DFT results

## wurtzite zinc oxide, In_Zn–V_Zn center, charge 0, spin 1/2, about C1 symmetry, nucleus: Zn with 4 O at 1.92 to 2.01 Å, 2.01 Å from the atom with the most spin
HSE06 results
quadrupole coupling eQVzz/h of ⁶⁷Zn: 17.3 MHz
field-gradient asymmetry η: 0.26
net spin on the atom (in its Voronoi cell): 0.007 electrons
net s spin on the atom (in its PAW sphere): -0.004 electrons
net p spin on the atom (in its PAW sphere): -0.007 electrons
net d spin on the atom (in its PAW sphere): 0.018 electrons